## MgPd3O7 (space group R-3, no. 148), wavelength: 193
HSE06 with independent particles results
linear absorption coefficient at a wavelength of 193 nm from HSE06 hybrid-functional bands: 140.12 per μm
electronic contribution to the relative permittivity from HSE06 bands at the independent-particle level: 6.29
Abbe number from the HSE06 band structure: 10.0

## BeTeO4 (space group I-4, no. 82)
DFT (r2SCAN) results
mean atomic volume: 14.8 Å³/atom

## AgGe2Br5 (201) surface (space group C2/m, no. 12)
r²SCAN+rVV10 results
γ_surf: 0.18 J/m²

## MgZnIn4Ge2N8 (space group Pc, no. 7)
r²SCANh, of the electrons alone, at long wavelengths results
linear birefringence: 0.041
refractive index: 2.412

## BaIn2Se2 (space group R-3m, no. 166)
rev-vdW-DF2 results
formation energy per atom: -1.03 eV atom⁻¹

## Si15As11 (space group P2/m), (101) surface
DFT (r2SCAN) results
workfunction: 5.03 eV

## calcium orthostannate (space group Pbam, no. 55)
r²SCAN+rVV10 results
net magnetic moment μ: 0.00 μB/atom

## Fe2Co7Al2B8 (space group Immm, no. 71)
DFT (r2SCAN) results
formation energy per atom: -0.30 eV atom⁻¹

## CuRhSe2S2 (space group P21/c, no. 14)
DFT (r2SCAN) results
bulk modulus B_0: 96 GPa

## Sn2TeSe (space group P21/c), temperature: 600, bands: hse06, carriers: electrons, doping: 19
r²SCAN's bands fitted to HSE06's (with spin-orbit coupling) results
HSE06+SOC band gap of the bands used: 0.77 eV

## La2MgSiO6 (space group R-3, no. 148)
hybrid DFT (HSE06) results
calculated E_gap: 5.58 eV

## Ta3V2CrC (space group Fd-3m, no. 227)
DFT (r2SCAN) results
remark: with spin-orbit coupling
formation energy with respect to competing phases: 61 meV/atom